Q: What does rev-vdW-DF2 give for H* on Ru(0001) with 5.9 pre-adsorbed CO* per nm² (1.02 nm² cell) (remark: this method missed its lab check on clean surfaces)?
A: The formation energy (against H2(g)) is -0.61 eV and the change in adsorption energy from the clean surface (positive if weaker) is 0.01 eV.

Q: What does RPBE//rev-vdW-DF2 give for CH3CHOH* on Mo(110) (remark: the same calculation in rev-vdW-DF2 missed its lab check)?
A: The formation energy (against CH4(g), H2O(g) and H2(g)) is 2.14 eV.

Q: What does r2SCAN+rVV10//rev-vdW-DF2 give for Ti(CH3CH(CH3)O)3 adsorbed on N/Ti-terminated TiN(100) (remark: the same calculation in rev-vdW-DF2 missed its lab check)?
A: The formation energy (against Ti(s), CH4(g), H2O(g) and H2(g)) is 1.08 eV.

Q: What does RPBE//rev-vdW-DF2 give for H* on Rh(111) with 7.9 pre-adsorbed NH* per nm² (1.01 nm² cell) (remark: the same calculation in rev-vdW-DF2 missed its lab check on clean surfaces)?
A: The formation energy (against H2(g)) is 0.18 eV and the change in adsorption energy from the clean surface (positive if weaker) is 0.56 eV.

Task: estimate the r²SCAN result for F interstitial in amorphous Ga2O3 (at a site where it rests at charge -1 as a fluoride ion, with F bonded to Ga at 1.83 Å, Ga at 2.23 Å, Fermi level at the conduction band minimum, against ½F2) (remark: a learned potential made the glass; not checked against measurements; one site in one model).
Answer: formation energy (charge -1) -3.96 eV

Task: estimate the HSE06 result for one added water molecule (whole or as two hydroxyls) in amorphous In-Zn oxide (In:Zn = 1:1) (at a site beside a void where it rests at charge 0 as two hydroxyls, with O bonded to In at 2.12 Å, Zn at 2.16 Å, Zn at 2.29 Å, and O bonded to Zn at 2.04 Å, In at 2.29 Å, In at 2.33 Å, Fermi level at the conduction band minimum, against water vapour) (remark: a learned potential made the glass; not checked against measurements, and a related check on crystals missed; without dispersion; one site in one model; includes a lasting rearrangement of the glass).
Answer: formation energy (charge 0) -0.59 eV

Task: estimate the DD-PBE0 result for F occupying the oxygen site in underdense a-InGaZnO4 (ρ = 5.24 g cm⁻³) (at an O site originally bonded to Ga at 1.91 Å, Zn at 1.95 Å, In at 2.17 Å, Fermi level at the conduction band minimum, against ½F2 and ½O2) (remark: a learned potential made the glass; not checked against measurements; one site in one model).
Answer: formation energy (charge +1) 0.02 eV and formation energy (charge -1) -0.79 eV

Q: What does optB88-vdW//rev-vdW-DF2 give for SiH2OCH(CH2N(CH3)2)(CH3) adsorbed on Ni/Si-terminated NiSi(010) (axes b < a < c) (remark: the same calculation in rev-vdW-DF2 missed its lab check)?
A: The formation energy (against CH4(g), NH3(g), H2O(g), SiH4(g) and H2(g)) is 1.90 eV.

Q: What does optB88-vdW//rev-vdW-DF2 give for CF3CCHC(CF3)O on the Al-terminated (001) surface of θ-phase CuAl2 (remark: the same calculation in rev-vdW-DF2 missed its lab check; the surface itself rearranges; some starts fell apart, so it may be short-lived)?
A: The formation energy (against H2O(g), CH4(g), HF(g) and H2(g)) is 6.63 eV.

Q: What does RPBE//rev-vdW-DF2 give for CH2CHCH surface species on a RuAl(100) slab with aluminum termination (remark: the same calculation in rev-vdW-DF2 missed its lab check)?
A: The formation energy (against CH4(g) and H2(g)) is 3.68 eV.

Q: What does RPBE//rev-vdW-DF2 give for CH3C(N)NCH2O adsorbed on Cu(111) (remark: the same calculation in rev-vdW-DF2 missed its lab check)?
A: The formation energy (against CH4(g), NH3(g), H2O(g) and H2(g)) is 6.81 eV.